Computed values

| formula | space group | system | experiment | method | remark | result |
|---|---|---|---|---|---|---|
| AcKS$_2$ | R$\bar{3}$m, No. 166 | start: r²SCAN | - | G0W0 from r²SCAN | - | lowest direct E$_g$^QP (G0W0 from r2SCAN) 4.74 eV; ΔE$_g$ (direct minus fundamental, G0W0 from r²SCAN) 0.21 eV |
| AsSbSnZn | Cc, No. 9 | - | - | r²SCAN+rVV10 | - | crystal density 5.67 g/cc; E$_{hull}$ (compound itself excluded from the hull) 12 meV atom⁻¹; cohesive energy 2.91 eV per atom |
| O$_3$ZnZr | R3c, No. 161 | - | - | DFT (r2SCAN) | - | net magnetic moment μ 0.0 μB/atom |
| MoS2 | C2/m | - | MoS2 (phase not stated): Young's modulus 270 GPa (single and few-layer) | r²SCAN+D4 | - | shear modulus 32 GPa; Young's modulus 80 GPa |
| Ba$_2$O$_5$Sc$_2$ | Cmmm, No. 65 | - | - | DFT (r2SCAN) | - | formation energy per atom -3.4 eV per atom |
| BaBi2Ru8O24 | Cm | - | - | r²SCAN+rVV10 | - | cell volume per atom 13 Å^3/atom |
| Sr3Yb2As3 | P63/mcm | (0001) surface | - | DFT (r2SCAN) | on (0001), N next to Sr and Yb, H to As | dissociative chemisorption energy of NH$_3$ with fragments on neighbouring sites at the r²SCAN level -0.79 eV |
| As$_3$In$_4$P | P$\bar{4}$3m, No. 215 | - | - | r²SCAN+rVV10 | - | K$_0$ 63 GPa |